Computed values

When CsLiMnTe2 in I-4m2 (+0.8% (001) biaxial strain) is calculated with PBEsol+DMFT (remark: not the ground state), the largest lasting magnetic moment of any d shell in the paramagnetic regime is 4.817 Bohr magnetons and the largest unscreened (instantaneous) d-shell local moment is 4.836 Bohr magnetons.
When Co2B in I4/mcm is calculated with PBEsol+DMFT, the largest lasting magnetic moment of any d shell in the paramagnetic regime is 0.459 Bohr magnetons, the largest unscreened (instantaneous) d-shell local moment is 1.493 Bohr magnetons and the mass enhancement m*/m is 1.776.
We ran PBEsol+DMFT on YNi2Al3 in P6/mmm (at the lattice parameters of YPd2Al3) and found that its largest lasting magnetic moment of any d shell in the paramagnetic regime is 0.059 Bohr magnetons, its largest unscreened (instantaneous) d-shell local moment is 0.988 Bohr magnetons and its mass enhancement m*/m is 1.199.
When Cu2AlGa3O8 in R-3m is calculated with PBEsol+DMFT, the largest lasting magnetic moment of any d shell in the paramagnetic regime is 0.952 Bohr magnetons and the largest unscreened (instantaneous) d-shell local moment is 0.979 Bohr magnetons.
We ran PBEsol+DMFT on Fe5Sn in Cmmm (on the lattice of Fe5Ge) and found that its largest lasting magnetic moment of any d shell in the paramagnetic regime is 2.150 Bohr magnetons and its largest unscreened (instantaneous) d-shell local moment is 2.502 Bohr magnetons.
When Pt3Ni2Cu in P4/mmm is calculated with PBEsol+DMFT, the largest lasting magnetic moment of any d shell in the paramagnetic regime is 0.346 Bohr magnetons, the largest unscreened (instantaneous) d-shell local moment is 1.060 Bohr magnetons and the mass enhancement m*/m is 1.512.
We ran PBEsol+DMFT on NiTaO4 in F222 (at the lattice parameters of FeTaO4) and found that its largest lasting magnetic moment of any d shell in the paramagnetic regime is 1.038 Bohr magnetons, its largest unscreened (instantaneous) d-shell local moment is 1.500 Bohr magnetons and its mass enhancement m*/m is 3.645.
When NiPTe in P3m1 is calculated with PBEsol+DMFT, the largest lasting magnetic moment of any d shell in the paramagnetic regime is 0.024 Bohr magnetons, the largest unscreened (instantaneous) d-shell local moment is 1.008 Bohr magnetons and the mass enhancement m*/m is 1.070.
When Ba2CrNbO6 in Fm-3m is calculated with PBEsol+DMFT (remark: not the ground state), the largest lasting magnetic moment of any d shell in the paramagnetic regime is 2.903 Bohr magnetons and the largest unscreened (instantaneous) d-shell local moment is 3.059 Bohr magnetons.
We ran PBEsol+DMFT on NbGaN2 in P3m1 and found that its largest lasting magnetic moment of any d shell in the paramagnetic regime is 0.114 Bohr magnetons, its largest unscreened (instantaneous) d-shell local moment is 1.631 Bohr magnetons and its mass enhancement m*/m is 1.103.
When VTiMo2Te8 in Pmm2 is calculated with PBEsol+DMFT, the largest lasting magnetic moment of any d shell in the paramagnetic regime is 0.594 Bohr magnetons, the largest unscreened (instantaneous) d-shell local moment is 1.980 Bohr magnetons and the mass enhancement m*/m is 1.324.
We ran PBEsol+DMFT on RuB in Immm and found that its largest lasting magnetic moment of any d shell in the paramagnetic regime is 0.083 Bohr magnetons, its largest unscreened (instantaneous) d-shell local moment is 1.512 Bohr magnetons and its mass enhancement m*/m is 1.136.
When Ta3Nb3Ir2 in R32 is calculated with PBEsol+DMFT, the largest lasting magnetic moment of any d shell in the paramagnetic regime is 0.026 Bohr magnetons, the largest unscreened (instantaneous) d-shell local moment is 1.712 Bohr magnetons and the mass enhancement m*/m is 1.046.
When MnZn3Te4 in P-42m is calculated with PBEsol+DMFT, the largest lasting magnetic moment of any d shell in the paramagnetic regime is 4.768 Bohr magnetons and the largest unscreened (instantaneous) d-shell local moment is 4.794 Bohr magnetons.
When HfCrPt4 in Pmmm is calculated with PBEsol+DMFT (remark: not the ground state), the largest lasting magnetic moment of any d shell in the paramagnetic regime is 3.070 Bohr magnetons and the largest unscreened (instantaneous) d-shell local moment is 3.435 Bohr magnetons.
When β-Nb2N is calculated with PBEsol+DMFT, the largest lasting magnetic moment of any d shell in the paramagnetic regime is 0.026 Bohr magnetons, the largest unscreened (instantaneous) d-shell local moment is 1.677 Bohr magnetons and the mass enhancement m*/m is 1.099.